Calculated properties

The reaction N-H* + MoOCl4 → N-MoCl4(OH)* on TiN(111) with NH adsorbed at full coverage in the would-be N positions of the next layer (0.93 nm² periodic slab model) was studied in r2SCAN+rVV10 (remark: this method missed its lab check on barriers; crowded by its periodic images; the adsorbed molecule is an ion), where its ETS − EIS, with the adsorbed state as initial state (IS) equals 1.29 eV.
Within transition-state theory on rev-vdW-DF2//r2SCAN+rVV10, the reaction O-[C4H12NSi]* + Hf(OiPr)4 → O-Hf(OiPr)3* + [C4H12NSi]OiPr (Hf(OiPr)4 = tetraisopropoxohafnium) at a full inhibitor layer of bis(dimethylamino)dimethylsilane (bound by SiMe2(NMe2)2 + H* → SiC4H12N* + C2H7N; 1.7 per nm²), less one molecule per cell, on amorphous HfO2 with 6.7 OH per nm² (1.19 nm² cell, gas at 10 Pa) (remark: not checked against measurements; crowded by its periodic images; one patch of a glass that a learned potential made; with estimated vibrations) is found to have a log10 of the net rate per site in s⁻¹ at 150 °C, ignoring competing reactions of -7.1, a log10 of the net rate per site in s⁻¹ at 250 °C, ignoring competing reactions of -7.0 and a log10 of the net rate per site in s⁻¹ at 350 °C, ignoring competing reactions of -7.0.